Computed values

Within r2SCAN, BaNiZr₂N₄ (Cmcm, orthorhombic) is found to have a barium 5p occupation number per atom of 5.9, a barycentre of the filled part of the Ba 5p band referenced to the Fermi energy of -12.59 eV, a nickel 3d occupation number per atom of 8.4, a barycentre of the filled part of the Ni 3d band referenced to the Fermi energy of -2.89 eV, a zirconium 4d occupation number per atom of 2.1 and a barycentre of the filled part of the Zr 4d band referenced to the Fermi energy of -3.72 eV.
Within r2SCAN, recoil-free γ-ray resonance absorption by iridium-193 in Fe₅IrSi₂ (P4̄m2, tetragonal) is found to have an Ir Mössbauer isomer shift with respect to iridium metal of 0.23 mm/s.
Within r2SCAN, ordered BaMg₀.₅Zn₁.₅ (Cmcm, orthorhombic) is found to have a plasma energy ħω_p of 2.78 eV, an rms band velocity at the Fermi level of 3.99 ×10⁵ m/s, a λ × ρ_0 of 27.9 ×10⁻¹⁶ Ω m², a minimum plasma frequency of 1.40 eV, a plasma frequency along the direction where it is highest of 3.61 eV and a ρλ along the most favorable axis of 17.6 ×10⁻¹⁶ Ω m².
Sc₆MnGa₂ (P6̄2m, hexagonal) was studied in r2SCAN, where its color coordinate L* equals 71, its a* equals 3, its CIE 1976 b* coordinate equals -1 and its chroma C* equals 3.
Within r2SCAN, Y₂PtAg (P2₁/m, monoclinic) is found to have a C46 of -2.7 GPa.
Within HSE06, Lu₂Ir₂O₇ (Fd3̄m, cubic) is found to have a computed energy gap for one spin direction of 3.96 eV.
Ca2PdPt2 (Immm) was studied in r2SCAN, where its V_zz(Ca) equals -2.41 ×10²¹ V/m², its asymmetry parameter η of the Ca EFG tensor equals 0.44, its Ca quadrupolar coupling constant C_Q (absolute value) equals 2.38 MHz, its highest zero-field quadrupole resonance frequency of the Ca nuclei equals 0.499 MHz, its V_zz(Pd) equals 5.96 ×10²¹ V/m² and its asymmetry parameter η of the Pd EFG tensor equals 0.84.
Within r²SCAN+rVV10 shifted to the HSE06 gap, CuAsCl (R3̄m, rhombohedral) is found to have a refractive index at 589 nm (E ⊥ c) of 2.58 and an index of refraction along c at a wavelength of 589 nm of 3.31.
Within r2SCAN, ordered Hf₀.₅Ti₀.₅W₇ (Cmmm, orthorhombic) is found to have a Ti quadrupolar coupling constant C_Q (absolute value) of 4.35 MHz and a highest zero-field quadrupole resonance frequency of the Ti nuclei of 0.931 MHz.
Within r²SCAN+rVV10, Ag₂Pb₅Cl₁₂ (C2/m, monoclinic) is found to have an average volume per atom of 27.9 Å³/atom.
Measurements on LaNiO3 (R-3c) find a density of 7.212 g/cm³ (perovskite, from unit-cell volume). Within r²SCAN+U, LaNiO3 (R-3c) is found to have a density of 7.17 g/cm³.
Within r2SCAN, Cr2Pt8P (P4/mmm) is found to have a N_3d(E_F) of Cr in states/(eV·Cr atom) of 1.46, a N_5d(E_F) of Pt in states/(eV·Pt atom) of 0.79 and a N_3p(E_F) of P in states/(eV·P atom) of 0.14.
Within r2SCAN, Mg₃ZrPd₄ (P4/mmm, tetragonal) is found to have a ⟨V_Bader⟩(Mg) of 5.6 Å³, a ⟨V_Bader⟩(Zr) of 14.3 Å³ and a ⟨V_Bader⟩(Pd) of 25.0 Å³.
Within r2SCAN, TaV₅C₃ (C2/m, monoclinic) is found to have an average volume per atom of 11.6 Å³/atom.
Within r²SCAN + SOC, RbNa₂InBr₆ (R3, rhombohedral) is found to have a r2SCAN band gap with spin-orbit coupling of 3.18 eV.
TbNiSi₂ (Cmcm, orthorhombic) was studied in r2SCAN, where its C44 equals 94.6 GPa, its C55 equals 73.8 GPa and its C66 equals 85.6 GPa.